Computed values

## PtCu4 in #71
DFT (PBE) results
cell length a: 2.704 Å
lattice parameter b: 3.604 Å
lattice parameter c: 13.16 Å
calculated density: 11.63 g/cc
mean NN distance: 2.557 Å
closest atom–atom distance: 2.535 Å

## MgCdSTe in #8, under -0.5% of biaxial strain in the (11-20) plane (on the ordered crystal's own axes)
DFT (PBEsol) results
theoretical largest energy gap near the Fermi level: 0.674 eV
theoretical occupied-unoccupied gap: 0.674 eV

## InBP2 in #160, (11-20) surface, 3.6 Å film
DFT (PBEsol) results
surface formation energy: 0.26 J m-2

## Sc2GaAl3N6 in C2/m
PBE0 results
theoretical Eg: 3.75 eV